With transition-state theory on optB88-vdW//r2SCAN+rVV10 (no better than guessing on published processes), we obtain for the initial uptake of Hf(NO3)4 with no inhibitor on OH-terminated Cu2O(100) (5.6 bridging groups per nm², a model for native Cu oxide) relative to OH-terminated amorphous SiO2 (4.1 groups per nm²) (partial pressure of the precursor: 10 Pa) (remark: r2SCAN+rVV10 missed its lab check on sticking probabilities; first steps on ideal surfaces, not a film's selectivity; one patch of a glass that a learned potential made; the slab has a lower form; this approach missed its lab check on selectivity) a log10 of the uptake rate on oxidised Cu over that on SiO2 (250 °C) of 2.4 and a log10 of the uptake rate on oxidised Cu over that on SiO2 (350 °C) of 3.0.